Calculated properties

- HfTi2ZrO8 [#89]: SevenNet-l3i5 (machine-learned potential) (remark: doubtful: the cell and its end members may not have kept one structure) mixing energy relative to Hf3ZrO8 and Ti3ZrO8 in the P-42m structure -39.30 meV atom⁻¹